Computed values

a-In-Zn-O (cation ratio In:Zn = 1:2), Zn atom (bonded to 4 O at 1.96 to 2.05 Å), melt-quench model no. 3, without defects by r²SCAN (remark: such values missed their lab check; a learned potential made the glass) → ⁶⁷Zn quadrupole coupling constant (C_Q) 11.7 MHz, EFG tensor asymmetry 0.45
hydroxylated α-Al2O3(0001) slab carrying 15.3 bridging OH groups per square nanometer of surface, C atom (in C10H14IrO4; bonded to O and 2 C; C-O 1.25 Å, C-C 1.42 to 1.52 Å; one of 2 alike) of the adsorbed product of the step O-H* + Ir(acac)3 → O-Ir(acac)2* + Hacac, θ = 0.73 nm⁻² by PBEsol ΔSCF on r2SCAN+rVV10 geometries (remark: not checked against measurements; the product may have lower forms) → core-level C 1s binding-energy shift (relative to C bonded to O and 2 C in gaseous Ir(acac)3) -1.41 eV
sphalerite-type AlN with Ga and La occupying 16.7% and 16.7% of the cation sublattice, respectively, no applied stress, one SQS realization with cell contents Al32Ga8La8N48 by DFT-LDA (remark: not checked against measurements) → a 4.540 Å
elementary step C2H5* → CH3* + CH2* over Al/Cu-terminated η2-CuAl(001) with lattice axes ordered b < c < a by rev-vdW-DF2 (remark: this method missed its lab check) → transition-state energy relative to the adsorbed reactant 2.33 eV
bare Pd(111) slab, Cl atom (bonded to 3 Pd of the surface; one of 2 alike) of reacted Cl2 (split into 2 × Cl (on Pd)), θ = 0.95 nm⁻² by r2SCAN ΔSCF on r2SCAN+rVV10 geometries (remark: other products may be lower) → BE(Cl 2p3/2) relative to the Fermi edge with single-line experimental calibration 198.01 eV
interstitial H in amorphous In-Si oxide (In:Si = 14:1), 152-atom sample no. 4, Fermi level at the conduction band minimum, against ½H2 by r²SCAN (remark: a learned potential made the glass; the activation energy is too high, to judge by measurements on In-Ga-Zn oxides) → sum of the lowest formation energy and the long-range migration barrier, charge +1 -0.30 eV
cubic tantalum carbide (TaC) [Fm-3m], tensile axis ∥ [110], all other σ_ij = 0 by r²SCAN → effective elastic modulus of the slowest sound wave at tensile strain ε = 7.5% 156.3 GPa
V_Ga + 2H complex near the amorphous Al2O3/amorphous InGaZnO4 interface, 2.2 Å into the a-InGaZnO4 from interface 1 by TASK (remark: one site in one model; shallow levels aren't counted; the passivant doesn't stay bonded at the defect; includes a wider rearrangement of the stack) → stable charge state q at E_F = E_V (amorphous InGaZnO4) 3 e, stable charge state at the CBM of amorphous InGaZnO4 -1 e